DFT results

[CoCl(H2O)5]⁺(aq) (octahedral, quartet) was studied in B3LYP-D4/C-PCM with no outer waters, where its bond distance between Co and Cl equals 2.375 Å, its shortest cobalt–water bond length equals 2.139 Å and its longest Co–OH2 bond length equals 2.157 Å.